Calculated properties

Li2SrCoO4 (I-42m) / r²SCAN with spin–orbit coupling / anisotropy constant K: -0.038 MJ/m³ / magnetocrystalline energy: -0.022 meV per magnetic atom
hafnium titanium zinc nitride HfTi2ZnN (No. 123) / r²SCAN / elastic shear modulus: 67.8 GPa / elastic modulus: 179 GPa / universal anisotropy index A^U: 0.69
copper gallium aluminum selenide Cu2GaAlSe4 (No. 121), Mn-on-Cu substitution (MnCu), at the defect's most favorable μ limit / r²SCAN with HSE06 band edges (remark: further charges may be stable) / E_f(q = +1, EF = E_VBM): -0.22 eV
Si–a-Ba0.8Nb0.2O1.3 interface / r²SCAN (remark: a learned potential made the glass; this method failed its lab check) / volumetric mass density of the gate dielectric: 4.786 g/cc / relative permittivity of the insulating film at optical frequencies: 3.315
chalcopyrite CuAlS2 (No. 122), single point on the r2SCAN geometry / G0W0 from PBE / calculated band gap: 3.23 eV; vs experimental value: band gap = 3.49 eV (chalcopyrite, direct)
barium tin oxide BaSn2O3 (No. 15) / r²SCAN with spin–orbit coupling / intrinsic conductivity normalised by the scattering time τ along the axis of highest σ at 600 K: 3e-05 ×10¹⁸ per Ω m s / undoped σ/τ along the second-best conducting axis at 600 K: 2.8e-05 ×10¹⁸ per Ω m s / smallest principal value of intrinsic σ/τ at 600 K: 2.1e-05 ×10¹⁸ per Ω m s
Ba3IrZn intermetallic (No. 11) / r²SCAN+rVV10 / principal EFG component Vzz at the Ir site: -15.0 ×10²¹ V/m² / asymmetry parameter η of the Ir EFG tensor: 0.25 / absolute value of the nuclear quadrupole coupling constant of iridium: 295 MHz / highest nuclear quadrupole resonance frequency of iridium: 149 MHz
barium yttrium gold selenide BaYAuSe3 (No. 63) / HSE06 with spin–orbit coupling / intrinsic Saa(900 K): -154 μV K⁻¹
cesium platinum oxide CsPtO2 (No. 63) / r²SCAN+rVV10 shifted to the HSE06 gap / RI at 589 nm: 1.67
ferroelectric LiTaO3 (No. 161) / r²SCAN / square root of the per-axis mean-square displacement (MSD) of Li at 0 K: 0.089 Å / square root of the per-axis mean-square displacement (MSD) of Ta at 0 K: 0.027 Å / square root of the per-axis mean-square displacement (MSD) of O at 0 K: 0.054 Å
lead titanium oxide Pb15TiO17 (No. 25) / r²SCAN+rVV10 / square root of the per-axis mean-square displacement (MSD) of Pb at 298 K: 0.105 Å / square root of the per-axis mean-square displacement (MSD) of Ti at 298 K: 0.086 Å / square root of the per-axis mean-square displacement (MSD) of O at 298 K: 0.113 Å
Ba3Ag2 intermetallic (No. 148) / r²SCAN / closest Ag–Ag contact distance: 3.00 Å / shortest Ba–Ag distance: 3.42 Å
V12MnAl3 intermetallic (No. 47) / r²SCAN with spin–orbit coupling / anisotropy constant K: 0.014 MJ/m³ / magnetocrystalline energy: 0.019 meV per magnetic atom / μ₀H_K: 0.18 T / dimensionless magnetic hardness (κ): 0.66 / theoretical maximum energy product: 8 kJ/m³
CaAlO(BO3) (Ccc2), Al on Ca's site, in the growth that favours it most / r²SCAN with HSE06 band edges / defect formation energy at mid-gap: 1.09 eV
IrSbAs (No. 14), O-on-As substitution (OAs) / HSE06 / trap level Et − Ev (+1/-1): 0.51 eV / trap depth Ec − Et (+1/-1): 0.76 eV
serrabrancaite (MnPO4·H2O), temp. 300 K / r²SCAN+U / κL: 8.0 W/m-K / lattice thermal conductivity κl in the absence of isotopic disorder: 8.0 W/m-K / lattice thermal conductivity including grain-boundary scattering (100 nm grains): 6.1 W/m-K / thermal diffusivity of the lattice: 3.4 mm²/s / specific-heat-weighted anharmonic phonon linewidth in percent of frequency: 1.6